Calculated properties

crystal & space group & system & functional & remark & result \\
\hline
clean NiSi(010) (Pnma setting, b the shortest axis) & - & Si atom (bonded to 2 H and 2 Cl, and to Si of the surface) of intact adsorbed SiH2Cl2, coverage 0.89 per nm² & r2SCAN+rVV10 & the thin slab distorts; the surface is metastable, as it has a lower form; at best metastable, as a reacted form is lower & shortest Si-H bond distance 1.48 Å; longest Si-H bond distance 1.63 Å; shortest Si-Cl bond distance 2.29 Å; longest Si-Cl bond distance 2.33 Å; silicon–silicon bond length to the surface 2.38 Å; height z (z = 0 at the top heavy atom of the adsorbate-free surface) 2.0 Å \\
B-Ta$_2$O$_5$ & - & W in an interstitial position, in the growth that favours it most, with chemical potentials relative to the elements of 0 eV for W & r2SCAN with HSE06 band edges & a lower state may be missing; not checked against measurements & E$_{form}$ at the VBM (q = +3) -7.55 eV; E$_{form}$ at the VBM (q = +2) -4.46 eV; E$_{form}$ at the VBM (q = +1) -1.01 eV; E$_{form}$ at the VBM (q = 0) 2.65 eV \\
a-InGaZnO$_4$ model prepared by cooling at 270 K/ps & - & O atom (bonded to 2 In and 1 Ga; 3.28 Å from the defect) at an O vacancy holding one H (charge -1; as H on metal; the missing O was bonded to 1 In, 1 Ga and 1 Zn; nearest metals Zn at 1.6 Å, In at 2.0 Å, Ga at 2.5 Å, Zn at 3.1 Å and Zn at 3.5 Å) & r2SCAN & not checked against measurements; a learned potential made the glass; it may ionize in a larger cell; metals trap two of the electrons, and in HSE06 such forms are almost never as stable as charge +1; includes a lasting rearrangement of the glass; without the cell's charged background, about 0.2 eV higher per unit of positive charge; with the core hole its sign may differ & initial-state contribution to the O 1s binding energy shift from the average over O atoms in the defect-free film 0.10 eV; change in the atom's initial-state O 1s binding energy on introducing the defect 0.30 eV \\
gaseous RhF(OH) & - & name: fluoro(hydroxo)rhodium & binary-encounter-Bethe (BEB) theory on Hartree-Fock orbitals with an ωB97M-V threshold & not checked against measurements; Hartree-Fock's electronic state may differ from DFT's & electron-impact total ionization cross section (TICS) at 12 eV 0.0774 Å²; electron-impact total ionization cross section (TICS) at 15 eV 0.467 Å²; electron-impact total ionization cross section (TICS) at 20 eV 1.74 Å²; electron-impact total ionization cross section (TICS) at 30 eV 3.99 Å²; electron-impact total ionization cross section (TICS) at 50 eV 6.15 Å²; electron-impact total ionization cross section (TICS) at 70 eV 6.95 Å² \\
O adatom on free-standing monolayer TiS$_3$ & - & - & r2SCAN+rVV10 & the same atoms are lower as another defect; not checked against measurements & zero-charge defect formation energy, O$_2$ gas reservoir -0.41 eV \\
the gas-phase ion-pair formation e⁻ + WCpH2 → WCpH⁺ + H⁻ + e⁻ & - & - & r2SCAN-D4//ωB97X-D3(BJ) & not checked against measurements; a ground state's spin is unsure & reaction threshold energy from thermochemistry at 0 K 8.59 eV \\
Ge & Fd-3m & V on Ge's site at the extrinsic stacking fault on (111), charge +1 & r2SCAN (VASP) & the charge may not stay on the guest & Bader charge of V at the site nearest the fault plane 1.0 e; d$_{min}$(V–Ge) at the site closest to the fault plane 2.478 Å; V off-site displacement (site nearest the fault plane) 0.06 Å; net atomic charge of V from Bader analysis, far from the fault 1.0 e; shortest V–Ge bond length far from the fault 2.473 Å; V off-site displacement (far from the fault plane) 0.02 Å \\
the reaction CH2C(C)CH2* + O* → CH2C(C)CH* + OH* on Mo(111) & - & - & harmonic transition-state theory on r2SCAN+rVV10//rev-vdW-DF2 & the same calculation in rev-vdW-DF2 missed its lab check on barriers & 200 °C forward rate constant per site at unit coverages, log10(k/s⁻¹) 3.9; 300 °C forward rate constant per site at unit coverages, log10(k/s⁻¹) 5.4; 400 °C forward rate constant per site at unit coverages, log10(k/s⁻¹) 6.5; log10 of the reverse rate coefficient in s⁻¹ per surface site at 300 °C, for unit coverages of the reacting species 5.7 \\
reactant adduct in the vapor-phase protolysis step RhF$_6$ + N$_2$H$_4$ → Rh(NH$_2$NH)F$_5$ + HF & - & quartet & ωB97X-D3(BJ) & - & H–F distance (bond formed in the reaction) 1.57 Å; H–F Mayer BO (bond made in the reaction) 0.14 \\
amorphous Al$_2$O$_3$ with 7.2×10¹⁴ OH/cm² & - & reaction O-H* + WCl5 → O-WCl4* + HCl at a full inhibitor layer of aniline (bound by aniline + OH* → C6H6N* + H2O; 4.5 per nm²), 1.11 nm² cell & HSE06-D3(BJ)//r2SCAN+rVV10 & not checked against measurements; from a constrained structure, not a true saddle; its electronic state is in doubt; one patch of a glass that a learned potential made; the slab has a lower form & activation energy from the adsorbed state 3.06 eV \\
TiO$_2$ in its rutile form & - & (001) film at -3% biaxial strain, space group P42/mnm & LDA & not checked against measurements & strain energy relative to the unstrained cell 70.9 meV per formula unit; average in-plane stress (tensile positive) -13.1 GPa \\
hydroxylated β-Ga2O3(010), with 5.8 terminal OH and 5.8 bridging OH per nm² & - & band of the bend of OH bonded to Ga (the highest in wavenumber of 4 such; 2 modes per cell), 1.4 nm² cell & r2SCAN+rVV10 & such values missed their lab check in r2SCAN+rVV10; noisy force constants & ν̃_harm of the band's lowest-wavenumber component 1017 1/cm; harmonic vibrational frequency of the band's highest mode 1027 1/cm \\
C1 Si1 & P6$_3$mc, hexagonal & glide on (0001) with slip vector 1/3[-1100], 4H polytype, in the glide set, with 2×10²⁰ free holes per cm³ & HSE06 on r2SCAN geometries & not checked against measurements & unstable stacking fault energy γ$_{usf}$ with relaxation only normal to the slip plane 3044 mJ/m²; GSFE at full slip (normal relaxation only) 14.1 mJ/m² \\
gas-phase reaction MoF5 + SiH4 → MoHF4 + SiH3F & - & - & ωB97M(2)//PBE0-D3(BJ) & not checked against measurements & ΔH(298 K) of reaction -24.6 kJ/mol \\
gaseous Al(OAc)2 & - & name: bis(acetato)aluminium & binary-encounter-Bethe (BEB) theory on Hartree-Fock orbitals with an ωB97M-V threshold & not checked against measurements & peak electron-impact total ionization cross section (TICS) 15.7 Å²; electron kinetic energy at the ionisation cross-section peak (E$_{peak}$) 86 eV \\
HCHO on clean Cu(111) & - & coverage 1.14 per nm², intact & RPBE & - & shortest adsorbate–surface C–Cu distance 2.15 Å \\